DFT results

[transition-state theory on r2SCAN+rVV10] bare Ru(0001) surface, reaction Ru(EtCp)2 → C14H17Ru* + H* (by C-H scission; Ru(EtCp)2 = bis(ethylcyclopentadienyl)ruthenium) at a full inhibitor layer of trichloro(propyl)silane (bound by Si(nPr)Cl3 → SiC3H7Cl* + 2 Cl*; 1.3 per nm²), less one molecule per cell,, 1.57 nm² cell, gas at 10 Pa (remark: not checked against measurements; with estimated vibrations): Arrhenius activation energy Ea with the adsorbed state as initial state, T = 250 °C = 0.34 eV, log10(A / s⁻¹) for the reaction from the adsorbed state at 250 °C = 13.1, common logarithm of the forward reaction rate coefficient (per second, from the adsorbed state) at 250 °C = 9.8, base-10 logarithm of the reverse rate coefficient in s⁻¹ at 250 °C = 6.8, log10 of the reaction probability at 250 °C = 0.0
[transition-state theory on rev-vdW-DF2//r2SCAN+rVV10] bare Cu(111), reaction [C4H9S]* + TaCl5 → Cl* + [C4H9S]TaCl4 at a full inhibitor layer of butanethiol (bound by BuSH → C4H9S* + ½ H2; 6.1 per nm²), 1.48 nm² cell, gas at 10 Pa (remark: not checked against measurements; from a constrained structure, not a true saddle; the top may be a constrained point on the way into the layer; with estimated vibrations): Arrhenius activation energy Ea with the adsorbed state as initial state, T = 400 °C = 4.71 eV, common logarithm of the forward reaction rate coefficient (per second, from the adsorbed state) at 400 °C = -22.5, log10 of the reaction probability at 400 °C = -36.7
[transition-state theory on r2SCAN+rVV10] OH-terminated amorphous SiO2 (4.1 OH nm⁻²), reaction O-H* + MoO2Cl2 → O-MoO2Cl* + HCl at a full inhibitor layer of hexamethyldisilazane (bound by SiMe3(NHSiMe3) + H* → SiC3H9* + SiC3H11N; 2.8 per nm²), 1.45 nm² cell, gas at 10 Pa (remark: not checked against measurements; one patch of a glass that a learned potential made; the slab has a lower form; with estimated vibrations): Arrhenius activation energy Ea with the adsorbed state as initial state, T = 400 °C = 1.01 eV, log10(A / s⁻¹) for the reaction from the adsorbed state at 400 °C = 11.4, common logarithm of the forward reaction rate coefficient (per second, from the adsorbed state) at 400 °C = 3.9, base-10 logarithm of the reverse rate coefficient in s⁻¹ at 400 °C = 8.2, log10 of the reaction probability at 400 °C = -10.5
[transition-state theory on optB88-vdW//r2SCAN+rVV10] β-Si3N4(0001) with 6.0 OH and 6.0 NH per nm², carrying the product of Mo(CO)6 → Mo(CO)5* + CO, reaction Mo(CO)5* + H2 → Mo(CO)5(H2) (which leaves the surface), 1.50 nm² cell, gas at 10 Pa (remark: not checked against measurements; the saddle may be that of another motion; the slab has a lower form): Arrhenius activation energy Ea with the adsorbed state as initial state, T = 250 °C = 0.66 eV, common logarithm of the forward reaction rate coefficient (per second, from the adsorbed state) at 250 °C = 6.4, base-10 logarithm of the reverse rate coefficient in s⁻¹ at 250 °C = 8.9, log10 of the reaction probability at 250 °C = -6.5
[transition-state theory on r2SCAN+rVV10] amorphous HfO2 with 6.7 OH per nm², reaction O-H* + HfI4 → O-HfI3* + HI, 1.19 nm² cell, gas at 10 Pa (remark: this method missed its lab check on sticking probabilities; one patch of a glass that a learned potential made; with estimated vibrations): Arrhenius activation energy Ea with the adsorbed state as initial state, T = 250 °C = 0.65 eV, log10(A / s⁻¹) for the reaction from the adsorbed state at 250 °C = 12.4, common logarithm of the forward reaction rate coefficient (per second, from the adsorbed state) at 250 °C = 6.2, base-10 logarithm of the reverse rate coefficient in s⁻¹ at 250 °C = 10.1, log10 of the reaction probability at 250 °C = 0.0
[transition-state theory on optB88-vdW//r2SCAN+rVV10] bare W(110) surface, reaction Mo(PhEt)2 → C16H19Mo* + H* (by C-H scission; Mo(PhEt)2 = bis(ethylbenzene)molybdenum) at a full inhibitor layer of pyridine (bound by pyridine → C5H4N* + ½ H2; 4.7 per nm²), less one molecule per cell,, 1.48 nm² cell, gas at 10 Pa (remark: not checked against measurements; a spectator ligand has slipped on or left its metal; other bonds change too; the inhibitors move aside, over an unknown barrier; with estimated vibrations): Arrhenius activation energy Ea with the adsorbed state as initial state, T = 250 °C = 0.95 eV, common logarithm of the forward reaction rate coefficient (per second, from the adsorbed state) at 250 °C = 2.5, base-10 logarithm of the reverse rate coefficient in s⁻¹ at 250 °C = 5.6
[transition-state theory on rev-vdW-DF2//r2SCAN+rVV10] OH-terminated amorphous Al2O3 (7.2 OH nm⁻²), reaction C2H3O2* + H2O → AcOH + OH* at a full inhibitor layer of acetic acid (bound by AcOH + OH* → C2H3O2* + H2O; 5.4 per nm²), 1.11 nm² cell, gas at 10 Pa (remark: r2SCAN+rVV10 missed its lab check on layers' densities and losses; a higher saddle may lie on the way; one patch of a glass that a learned potential made; the slab has a lower form; the top comes before the co-reactant splits; with estimated vibrations): Arrhenius activation energy Ea with the adsorbed state as initial state, T = 250 °C = 1.36 eV, common logarithm of the forward reaction rate coefficient (per second, from the adsorbed state) at 250 °C = 0.1, base-10 logarithm of the reverse rate coefficient in s⁻¹ at 250 °C = 12.8, log10 of the reaction probability at 250 °C = -9.3
[transition-state theory on r2SCAN+rVV10] Cu2O(100) with 5.6 bridging OH/nm² (model of native copper oxide), reaction HfCl4 → HfCl3* + Cl* at a full inhibitor layer of aniline (bound by aniline + OH* → C6H6N* + H2O; 4.2 per nm²), less one molecule per cell,, 1.43 nm² cell, gas at 10 Pa (remark: not checked against measurements; a lower path may exist; from a constrained structure, not a true saddle; the top may be a constrained point on the way into the layer; with estimated vibrations): Arrhenius activation energy Ea with the adsorbed state as initial state, T = 250 °C = 0.78 eV, log10(A / s⁻¹) for the reaction from the adsorbed state at 250 °C = 13.5, common logarithm of the forward reaction rate coefficient (per second, from the adsorbed state) at 250 °C = 5.9, base-10 logarithm of the reverse rate coefficient in s⁻¹ at 250 °C = 2.3, log10 of the one-way (forward) rate per site in s⁻¹ at 250 °C, with no reverse reaction = 4.1
[transition-state theory on r2SCAN+rVV10] bare Mo(110) surface, reaction [CH3S]* + Mo(CO)6 → [CH3S]Mo(CO)5* + CO at a full inhibitor layer of methanethiol (bound by MeSH → CH3S* + ½ H2; 7.8 per nm²), 1.54 nm² cell, gas at 10 Pa (remark: not checked against measurements; from a constrained structure, not a true saddle; with estimated vibrations): Arrhenius activation energy Ea with the adsorbed state as initial state, T = 250 °C = 2.10 eV, log10(A / s⁻¹) for the reaction from the adsorbed state at 250 °C = 9.0, common logarithm of the forward reaction rate coefficient (per second, from the adsorbed state) at 250 °C = -11.2, log10 of the reaction probability at 250 °C = -24.3
[transition-state theory on optB88-vdW//r2SCAN+rVV10] Ge(100)-(2×1), with one H on each dimer atom, reaction Ge-H* + SnCl4 → Ge-Cl* + SnHCl3, 1.28 nm² cell, gas at 10 Pa (remark: r2SCAN+rVV10 missed its lab check on sticking probabilities): Arrhenius activation energy Ea with the adsorbed state as initial state, T = 250 °C = 0.68 eV, common logarithm of the forward reaction rate coefficient (per second, from the adsorbed state) at 250 °C = 5.8, base-10 logarithm of the reverse rate coefficient in s⁻¹ at 250 °C = 5.4, log10 of the reaction probability at 250 °C = -6.1
[transition-state theory on r2SCAN+rVV10] bare TiN(100), reaction MoO2Cl2 → MoO2Cl2* (between the inhibitors) at a full inhibitor layer of pivalic acid (bound by tBuCOOH → C5H9O2* + ½ H2; 3.9 per nm²), less one molecule per cell,, 1.78 nm² cell, gas at 10 Pa (remark: not checked against measurements; from a constrained structure, not a true saddle; the adsorbed precursor is ionized, so this holds only at about one per cell; the top may be a constrained point on the way into the layer; with estimated vibrations): Arrhenius activation energy Ea with the adsorbed state as initial state, T = 400 °C = 0.19 eV, log10(A / s⁻¹) for the reaction from the adsorbed state at 400 °C = 10.9, common logarithm of the forward reaction rate coefficient (per second, from the adsorbed state) at 400 °C = 9.5
[transition-state theory on rev-vdW-DF2//r2SCAN+rVV10] bare WC(0001), ending in W, reaction Ru(EtCp)2 → C14H17Ru* + H* (by C-H scission; Ru(EtCp)2 = bis(ethylcyclopentadienyl)ruthenium) at a full inhibitor layer of aniline (bound by aniline → C6H6N* + ½ H2; 3.4 per nm²), 0.88 nm² cell, gas at 10 Pa (remark: not checked against measurements; an unconfirmed saddle; crowded by its periodic images; other bonds change too; with estimated vibrations): Arrhenius activation energy Ea with the adsorbed state as initial state, T = 250 °C = 1.32 eV, common logarithm of the forward reaction rate coefficient (per second, from the adsorbed state) at 250 °C = 0.7
[transition-state theory on r2SCAN+rVV10] amorphous InGaZnO4 with 6.9 OH per nm², reaction Ru(tmm)(CO)3 → Ru(tmm)(CO)2* + CO (Ru(tmm)(CO)3 = tricarbonyl(trimethylenemethane)ruthenium) at a full inhibitor layer of (dimethylamino)trimethylsilane (bound by SiMe3(NMe2) + H* → SiC3H9* + C2H7N; 3.4 per nm²), less one molecule per cell,, 1.16 nm² cell, gas at 10 Pa (remark: not checked against measurements; from a constrained structure, not a true saddle; one patch of a glass that a learned potential made; the slab has a lower form; with estimated vibrations): Arrhenius activation energy Ea with the adsorbed state as initial state, T = 250 °C = 2.40 eV, log10(A / s⁻¹) for the reaction from the adsorbed state at 250 °C = 13.1, common logarithm of the forward reaction rate coefficient (per second, from the adsorbed state) at 250 °C = -10.0, base-10 logarithm of the reverse rate coefficient in s⁻¹ at 250 °C = 10.4, log10 of the reaction probability at 250 °C = -22.8
[transition-state theory on optB88-vdW//r2SCAN+rVV10] bare Co(0001) surface, reaction Ru(EtCp)2 → Ru(EtCp)* + EtCp* (Ru(EtCp)2 = bis(ethylcyclopentadienyl)ruthenium), 0.84 nm² cell, gas at 10 Pa (remark: r2SCAN+rVV10 missed its lab check on sticking probabilities; a higher saddle may lie on the way; a lower, reacted state exists; crowded by its periodic images): Arrhenius activation energy Ea with the adsorbed state as initial state, T = 250 °C = 0.63 eV, common logarithm of the forward reaction rate coefficient (per second, from the adsorbed state) at 250 °C = 6.4, base-10 logarithm of the reverse rate coefficient in s⁻¹ at 250 °C = -2.7, log10 of the one-way (forward) rate per site in s⁻¹ at 250 °C, with no reverse reaction = 3.5